Computed values

GGA-PBEsol gives CdZn<sub>5</sub>S<sub>4</sub>Se<sub>2</sub> (No. 156) a direction-averaged hole mass m<sub>h</sub> (harmonic mean) of 0.335 m_0, a G<sub>H</sub> of 28.30 GPa, a Young's modulus (Voigt–Reuss–Hill average) of 74.80 GPa, a C<sub>11</sub> of 108.9 GPa and a C<sub>12</sub> of 53.42 GPa.
GGA-PBEsol predicts that Ni<sub>3</sub>SnN (No. 221) ((111) biaxial strain, ε = +3%) has a DOS near E<sub>F</sub> (about ±0.2 eV) of 0.740 states/eV per atom, a strain energy of 11.70 meV atom⁻¹ and a mean biaxial stress (tension positive) of 5.368 GPa.